Simulation summary

Q: What does DFT (r2SCAN) give for BCl3 in P63/m?
A: The formation energy per atom is -1.12 eV atom⁻¹.

Q: What does DFT-PBEsol give for Sc2KF7 in Cmmm, orthorhombic?
A: The mean atomic volume is 13.9 Å³ per atom.

Q: What does DFT (r2SCAN) give for NiCaGe in Pnma, orthorhombic?
A: The mean atomic volume is 17.8 Å³ per atom.

Q: What does r²SCAN+rVV10 give for MgLiAs in F-43m, cubic?
A: The mass density is 3.03 g/cm^3, the energy relative to competing phases is -90 meV per atom and the cohesive energy per atom is 3.05 eV atom⁻¹.

Q: What does DFT (r2SCAN) give for ZrNiSi in Pnma?
A: The formation energy per atom is -0.94 eV atom⁻¹.

Q: What does DFT (r2SCAN) give for CaGe in Cmcm, orthorhombic?
A: The formation energy per atom is -0.76 eV atom⁻¹.

Q: What does DFT (r2SCAN) give for double perovskite NbLuCa2O6?
A: The net spin moment is 0.00 Bohr magnetons per atom.

Q: What does DFT (r2SCAN) give for Cs2SiTeSe2 in C2/m, monoclinic?
A: The mean atomic volume is 40.2 Å³ per atom.

Q: What does DFT (r2SCAN) give for Al3CoO6 in R-3, rhombohedral?
A: The mass density is 4.60 g/cm^3, the energy relative to competing phases is 25 meV per atom and the cohesive energy per atom is 6.04 eV atom⁻¹.

Task: estimate the r²SCAN+rVV10 result for Th(NH2)N in P21.
Answer: formation energy per atom -1.09 eV atom⁻¹

Q: What does r²SCAN+rVV10 give for the (211) surface of CaNiH3 in Pm-3m (no spin)?
A: The specific surface energy is 1.18 J m-2.

Q: What does DFT (r2SCAN) give for Ag2SmGe2 in I4/mmm, tetragonal?
A: The formation energy per atom is -0.45 eV atom⁻¹.